ZnGeCl6, nanosheet by PBEsol => lattice constant a 6.058 Å, mean distance to the nearest neighbour 2.325 Å, height between the outermost atoms 2.694 Å
Al7GaN8 (P3m1) by PET-OMat-S (machine-learned potential) => volume 11 Å³/atom